Within r2SCAN, FeCo3Ga4 in P4/mmm is found to have a density of 8.88 g/cm³, an energy above competing phases of 81 meV/atom, a cohesive energy of 3.91 eV/atom and a states at Fermi level of 0.24 per eV per atom. Mn2TiO6 in P42/mnm was studied in r2SCAN, where its density equals 4.88 g/cm³, its energy above competing phases equals 18 meV/atom and its cohesive energy equals 5.56 eV/atom.